{"compound": "monoclinic Ga2TeSSe", "space_group": "Cc, No. 9", "method": "vdW-DF3-opt2", "direction-averaged hole mass mh (harmonic mean) [mₑ]": 0.484}
{"compound": "cubic ZrV4W", "space_group": "F-43m, No. 216", "system": "pressure: 9 GPa", "method": "HSE06", "DOS within ~0.2 eV of EF [states/eV per atom]": 1.025}
{"compound": "tetragonal ScHfGa6", "space_group": "P4/mmm, No. 123", "method": "PET-OMat-S (machine-learned potential)", "remark": "without LO-TO splitting", "highest optical phonon frequency at Γ [1/cm]": 231}
{"compound": "cubic niobium-tin", "system": "+1.6% uniaxial deformation along [001]", "method": "WC", "DOS within ~0.2 eV of EF [states/eV per atom]": 1.322}
{"compound": "tetragonal Nb3CN2", "space_group": "I4/mmm, No. 139", "method": "LDA", "DOS within ~0.2 eV of EF [states/eV per atom]": 0.433}
{"compound": "InPbCrF6", "space_group": "P3", "method": "rVV10", "calculated E_gap [eV]": 1.9}
{"compound": "CaSn4Se3S2", "space_group": "Cm", "method": "r²SCAN", "remark": "doubtful", "direction-averaged hole mass mh (harmonic mean) [mₑ]": 0.270}
{"compound": "cubic BaThF6", "space_group": "Fm-3m, No. 225", "method": "r2SCAN+D3(BJ)", "static k value": 5}
{"compound": "orthorhombic Sc2S2Te", "space_group": "Immm, No. 71", "system": "biaxial ε∥ = +3%, (100) plane", "method": "r²SCAN", "atomic volume [Å3/atom]": 26}
{"compound": "orthorhombic Rb2PdF2I2", "space_group": "Pmm2, No. 25", "method": "AM05", "remark": "doubtful", "direction-averaged hole mass mh (harmonic mean) [mₑ]": 1.317}
{"compound": "rhombohedral Sc2InAlN4", "space_group": "R-3m, No. 166", "system": "biaxial ε∥ = -0.75%, (0001) plane", "method": "GGA-PBEsol", "calculated minimum direct energy gap [eV]": 1.958}
{"compound": "orthorhombic Cd2HgZnSe4", "space_group": "Pmm2, No. 25", "method": "GGA-PBEsol", "B0 [GPa]": 54}
{"compound": "alpha-TiAu", "system": "under uniaxial strain of +2.4% in the [001] direction, other dimensions fixed", "method": "rev-vdW-DF2", "remark": "without LO-TO splitting", "highest optical phonon frequency at Γ [1/cm]": 273}
{"compound": "Pb3MoO6", "space_group": "R-3", "method": "r²SCAN", "direction-averaged hole mass mh (harmonic mean) [mₑ]": 0.540}
{"compound": "orthorhombic V2ZrN", "space_group": "Cmmm, No. 65", "method": "GGA-PBEsol", "DOS within ~0.2 eV of EF [states/eV per atom]": 1.053, "Fermi-surface average of vF [10⁵ m/s]": 2.067}
{"compound": "Pb4SSe2Te", "space_group": "R3m", "system": "at 2 GPa", "method": "r²SCAN", "atomic volume [Å3/atom]": 29}
{"compound": "tetragonal Ag2LiAsTe4", "space_group": "I-4, No. 82", "method": "HSE06", "direction-averaged hole mass mh (harmonic mean) [mₑ]": 0.246}
{"compound": "trigonal PbZnSnS3", "space_group": "P3m1, No. 156", "system": "in the PbCdSnS3 lattice", "method": "HSE06", "calculated E_gap [eV]": 0.7}
{"compound": "cubic InZn", "space_group": "Fd-3m, No. 227", "method": "GGA-PBEsol", "DOS within ~0.2 eV of EF [states/eV per atom]": 0.381}
{"compound": "ScAgS2", "space_group": "C2", "method": "r2SCANh", "calculated E_gap [eV]": 1.9}
{"compound": "Ga6P3As2Sb", "space_group": "P3m1", "method": "HSE06", "calculated E_gap [eV]": 0.3}
{"compound": "orthorhombic Li4Mg2Cd2BiSb3", "space_group": "Fmm2, No. 42", "method": "GGA-PBEsol", "calculated E_gap [eV]": 0.6}
{"compound": "Ga2Al2N3As", "space_group": "P3m1", "system": "at 20 GPa", "method": "HSE06", "softest optical mode frequency at q = 0 (negative if unstable) [1/cm]": -31.43}
{"compound": "BiSb3Nb4O16", "space_group": "P1", "method": "GGA-PBEsol", "remark": "doubtful: the cell isn't fully relaxed; without LO-TO splitting", "highest optical phonon frequency at Γ [1/cm]": 871}